Calculated properties

CoSi₂ (Fm3̄m, #225), cleavage fracture on (210) planes, fluorite phase, cleavage between atomic layers spaced by 0.59 Å, one face ending in cobalt and the other in silicon by r2SCAN (remark: r2SCAN probably overstates the clean faces' magnetism) -> largest local moment μ_max for a cleavage gap opened by 1.9 Å without relaxation 0.62 Bohr magnetons, largest local moment μ_max for a cleavage gap opened by 2.6 Å without relaxation 0.87 Bohr magnetons, largest local moment μ_max for a cleavage gap opened by 3.6 Å without relaxation 0.84 Bohr magnetons, largest local moment μ_max in the unrelaxed, widely separated halves 0.83 Bohr magnetons
Nb3Al (Pm-3n), free-standing 0.46 nm diameter [110] nanowire, 7 atoms per repeat, as Al2Nb5 by r2SCAN (remark: magnetic here, unlike the bulk, perhaps spuriously) -> largest local magnetic moment on any atom 1.81 Bohr magnetons, lowest signed atom-resolved magnetic moment (positive along the largest moment) -0.23 Bohr magnetons, summed site magnetic moments Σm_i per 7-atom cell 2.11 Bohr magnetons